## TaLaMg2O6 (space group P21/c)
DFT (r2SCAN) results
average of the 6 shortest interatomic distances from the Mg site: 2.204 Å

## ThMgLi2Te4 (space group P2/m)
DFT (r2SCAN) results
average of the 6 shortest interatomic distances from the Mg site: 3.033 Å

## Mg2Nb2O7 (space group C2/m)
DFT (PBEsol) results
average of the 6 shortest interatomic distances from the Mg site: 2.146 Å